First-principles data

gas-phase reaction POF3 → PF3 + O by RPBE//PBE0-D3(BJ) (remark: not checked against measurements) -> reaction enthalpy at 298 K 516.2 kJ/mol
loss of Cl⁻ from MoSCl4 on gas-phase electron attachment to leave neutral MoSCl3 by PBE0-D3(BJ)//ωB97X-D3(BJ) (remark: not checked against measurements) -> thermochemical threshold energy at 0 K -1.35 eV
nitrided SiO2 on 4H-SiC(11-20), Si atom (bonded to 1 O at 1.63 Å, 2 C at 1.78 to 1.91 Å and 1 N at 1.79 Å; 1.8 Å from the defect's centre; 0.8 Å into the 4H-SiC from the interface) at a C dangling bond (backed by three Si) (charge -1; 0.7 Å into the 4H-SiC from the interface) in a stack by r2SCAN ΔSCF on HSE06 geometries (remark: atoms' shifts narrowly missed their lab check; one small model of the interface; the frozen core made Si's shifts 12% too large in test molecules) -> core-level Si 2p binding-energy shift (relative to the same atom without the defect) -1.09 eV
amorphous Ga2O3, O atom (bonded to 3 Ga; 2.68 Å from the defect) at interstitial H (charge +1; as a hydroxyl; nearest metals Ga at 2.4 Å, Ga at 2.5 Å, Ga at 2.7 Å, Ga at 3.1 Å and Ga at 3.3 Å) by HSE06 on r2SCAN geometries (remark: such values missed their lab check; a learned potential made the glass; includes a lasting rearrangement of the glass) -> quadrupole coupling C_Q of ¹⁷O 6.09 MHz
monoclinic arsenic(III) selenide (space group P21/c, no. 14), H replacing Se (H_Se), Wyckoff position 4e, coordinated by 2 As at 2.41 Å on average by r2SCAN+rVV10 with HSE06 band edges (remark: this method missed its lab check) -> highest stable charge 1 e, lowest stable charge -1 e
wurtzite GaN with Mg on 25% of the cation sites and Ge on 25% of the cation sites, stress-free, one quasi-random Ga24Mg12Ge12N48 cell by HSE06 hybrid DFT (remark: not checked against measurements) -> electromechanical coupling kt² 2.8 %
Pca2₁ Hf0.5Zr0.5O2 with 12.5% Bi on cation sites, compensated by vacancies on 3.12% of O sites, stress-free, single Hf14Zr14Bi4O62 special quasirandom structure, collective polarization reversal through the Pbcm intermediate with oxygen crossing the cation planes by r2SCAN+rVV10 -> mean travel of the anions relative to the cations 0.760 Å, effective charge of an anion over its travel -2.08 e
amorphous In-Ga-Zn oxide (In:Ga:Zn = 1:1:2), Zn atom (bonded to 5 O; 2.86 Å from the defect) at an O vacancy holding two H (charge 0; as two H on metals; the missing O was bonded to 2 In and 2 Zn; nearest metals Zn at 1.8 Å, In at 2.2 Å, In at 2.4 Å, Zn at 3.0 Å and Ga at 3.4 Å) by LAK on r2SCAN geometries (remark: such values missed their lab check; a learned potential made the glass) -> quadrupole coupling C_Q of ⁶⁷Zn 19.8 MHz
amorphous 2:1:1 indium-gallium-zinc oxide, Zn atom (bonded to 4 O at 1.88 to 2.24 Å), no defects, quench #6 by LAK on r2SCAN geometries (remark: such values missed their lab check; a learned potential made the glass) -> quadrupole coupling C_Q of ⁶⁷Zn 36.7 MHz
the gas-phase dissociative ionization e⁻ + TaF5(PMe3) → TaF5 + PMe3⁺ + 2 e⁻ by B2GP-PLYP-D3(BJ)//ωB97X-D3(BJ) (remark: not checked against measurements) -> thermochemical threshold energy at 0 K 9.08 eV
second transition state in the aqueous cleavage of the Ge-O bond of Ge(OH)3-OGe(OH)3 (a cluster model of GeO2) by acid hydrolysis with H3O⁺, 3 further explicit waters, etchant at 1 mol/L, associative path; at this point: H transfer by ωB97M-V/SMD//B3LYP-D4 -> Ge-O Wiberg bond order (bond to the leaving group) 0.51, intrinsic atomic orbital charge on the central Ge 1.75 e, intrinsic atomic orbital charge on the leaving O -0.83 e
rutile TiO2 with 1 W for Ti and 2 N for O in 8 formula units, lowest arrangement found, stress-free, space group Cm by DD-PBE0 on r2SCAN+rVV10 geometries (remark: not checked against measurements) -> theoretical band gap 2.8 eV
gas-phase reaction e + CoO2 → CoO + O⁺ + 2e by B2GP-PLYP-D3(BJ)//ωB97X-D3(BJ) (remark: not checked against measurements; a ground state's spin is unsure; spin-contaminated) -> thermochemical threshold energy at 0 K 17.61 eV
GaN in the flat-layer P6_3/mmc-type hexagonal structure (planarity imposed), 41.7% of cation sites occupied by Er, cell and ions relaxed to zero stress, single Ga28Er20N48 SQS cell by HSE06 on r2SCAN+rVV10 geometries (remark: not checked against measurements) -> energy relative to the wurtzite phase 189.8 meV per formula unit
gaseous TeH(tBu), name: (tert-butyl)hydridotellurium by ωB97X-D3(BJ) -> Te-H distance (center to ligand) 1.654 Å, Te-C distance (center to ligand) 2.158 Å, C-Te-H angle 94 degrees
stack of monoclinic ZrO2(010) between TiN(001) electrodes with 5.5 more O per nm², interface (2) by GGA-PBEsol (remark: one small model of the interface; the same calculation in HSE06 failed its lab check) -> electron barrier from the Fermi level to the oxide's CBM 1.30 eV
gaseous Zr(SiH3)4 by PBE0-D3(BJ) -> dipole moment 0.05 D, HOMO energy -7.31 eV, theoretical HOMO-LUMO gap 4.09 eV, zero-point energy 241.5 kJ/mol, standard entropy at 298 K 521 J/(mol K), harmonic wavenumber of the strongest infrared band 808 cm-1
4H-carborundum, Sr replacing C (Sr_C), Wyckoff 2a site, 4-fold coordinated by Si, mean neighbour distance 1.89 Å by r2SCAN meta-GGA (remark: this charge state isn't settled) -> Bader charge of the Sr atom (defect charge +2) 1.21 e
amorphous InGaZnO4 (cooled at 3 K/ps), Ga atom (neighbours O at 1.82, 1.84 and 1.96 Å; H at 1.72 and 1.76 Å; nearest metal Zn at 2.89 Å; 1.66 Å from the defect) at an O vacancy holding two H (charge 0; as two H on metals; the missing O was bonded to 2 In, 1 Ga and 1 Zn; nearest metals Ga at 1.7 Å, Zn at 2.0 Å, In at 2.2 Å, In at 2.6 Å and Zn at 3.3 Å) by LAK ΔSCF on r2SCAN geometries (remark: not checked against measurements; a learned potential made the glass) -> core-level Ga 2p binding-energy shift (relative to its element's mean in the defect-free film) -0.25 eV
methylated amorphous SiO2 (a model of SiOCH), with 2.8 Si-CH3 and 1.4 OH per nm², H2O adsorbed on a full inhibitor layer of bis(dimethylamino)dimethylsilane (bound by SiMe2(NMe2)2 + H* → SiC4H12N* + C2H7N; 0.7 per nm²), 1.45 nm² cell, gas at 10 Pa by transition-state theory on ωB97M-V//r2SCAN+rVV10 (remark: r2SCAN+rVV10 missed its lab check on layers' densities and losses; one patch of a glass that a learned potential made; the slab may have a lower form) -> log10 of the equilibrium fractional coverage by the intact molecule, ignoring reactions (250 °C) -7.9
hydroxylated monoclinic ZrO2(-111), with 4.5 bridging OH per nm², carrying the product of O-H* + Ru(tmm)(CO)3 → O-Ru(CO)3(tmm·H)*, reaction Ru(CO)3(tmm·H)* + H2 → Ru(CO)2(tmm·H)(H2)* + CO, in-plane cell area 1.33 nm² by optB88-vdW//r2SCAN+rVV10 (remark: not checked against measurements) -> reaction energy (from the separated reactants to the adsorbed products) 0.65 eV, reaction energy (from the separated reactants to the separated products) 1.11 eV, desorption energy of the gaseous product 0.46 eV
Rh(2,4-pentanedionate)3 surface species on (111)-oriented rhodium, acac: acetylacetonate by rev-vdW-DF2 (remark: this method missed its lab check on binding energies) -> harmonic free energy of adsorption at 10 Pa (200 °C) -0.72 eV, harmonic free energy of adsorption at 10 Pa (300 °C) -0.33 eV, harmonic free energy of adsorption at 10 Pa (400 °C) 0.05 eV
gas-phase dissociative ionization e⁻ + MoEtCl → MoEt + Cl⁺ + 2 e⁻ by r2SCAN-D4//ωB97X-D3(BJ) (remark: not checked against measurements) -> thermochemical threshold energy at 0 K 17.43 eV
CdMo6Se8 (cadmium molybdenum selenide) (space group R-3, no. 148), relaxed using the r2SCAN functional by LAK + Boltzmann transport with a constant mean free path (remark: the same calculation in r2SCAN missed its lab check) -> ordinary weak-field Hall coefficient at 295 K (negative if electron-like) (field along a) 7.61 ×10⁻¹⁰ m³/C, ordinary weak-field Hall coefficient at 295 K (negative if electron-like) (field along c) 6.84 ×10⁻¹⁰ m³/C, ordinary weak-field Hall coefficient at 295 K (negative if electron-like) (averaged over directions) 7.35 ×10⁻¹⁰ m³/C
Pca21-phase ZrO2 with germanium on 3.12% of its cation sites and charge-uncompensated vacancies on 1.56% of its O sites, cell and ions relaxed to zero stress, single Zr31GeO63 SQS cell by r2SCAN+rVV10 -> density 5.969 g/cm³, effective polar phonon frequency 301 cm-1
β-Ga2O3 (C2/m) with H on 1.67% of the O sites (9.5×10²⁰ cm⁻³), periodic array of neutral dopants, site beside 3 Ga (1 of them tetrahedral), at the undoped r2SCAN lattice, site symmetry m, no spin-orbit coupling by r2SCAN meta-GGA (remark: not checked against measurements; another form is close in energy, and other methods may prefer it) -> Fermi level above the conduction band edge (undoped host with as many electrons in jellium) 1.046 eV
monoclinic arsenic(III) telluride, Zr replacing As (Zr_As), Wyckoff position 4i, 6-fold coordinated by Te, average bond length 2.87 Å by DD-RSH-CAM (remark: this charge state isn't settled) -> distance from the Zr atom to its nearest neighbour, Te (charge +1) 2.83 Å, displacement of the Zr atom from the lattice site (charge +1) 0.26 Å, distance from the Zr atom to its nearest neighbour, As (charge -3) 2.68 Å, displacement of the Zr atom from the lattice site (charge -3) 0.55 Å
gas-phase reaction e + ScCl → Sc⁺ + Cl + 2e by B2GP-PLYP-D3(BJ)//ωB97X-D3(BJ) (remark: not checked against measurements; a ground state's spin is unsure) -> thermochemical threshold energy at 0 K 10.95 eV
gas-phase dissociative ionization e⁻ + GaCl3(OMe2) → GaCl2(OMe2)⁺ + Cl + 2 e⁻ by PBE0-D3(BJ)//ωB97X-D3(BJ) (remark: not checked against measurements) -> thermochemical threshold energy at 0 K 10.96 eV
rhodium aluminide (space group Pm-3m, no. 221), unsupported 2.95-nm-thick nanosheet with (110) faces, made, at 300 K, for charge transport in the [1-10] direction in a slab of 14 atomic planes by RPBE on rescaled r2SCAN geometries (remark: not checked against measurements) -> ballistic conductance per width 14.0 G₀/nm, ballistic conductance per cross-sectional area 0.364 ×10¹⁵ S/m², ratio to the bulk's ballistic conductance per area 0.868, ratio to the bulk's conductivity (at the same constant relaxation time) 0.759
elementary step C2H2* + O* → CHC* + OH* on Ru(10-15) by optB88-vdW//rev-vdW-DF2 (remark: the same calculation in rev-vdW-DF2 missed its lab check) -> activation barrier from the separately adsorbed reactants 1.58 eV
gas-phase ion-pair formation e⁻ + Ru(EtCp)(CO)2 → Ru(CO)2⁺ + EtCp⁻ + e⁻ by PBE0-D3(BJ)//ωB97X-D3(BJ) (remark: not checked against measurements) -> thermochemical threshold energy at 0 K 9.90 eV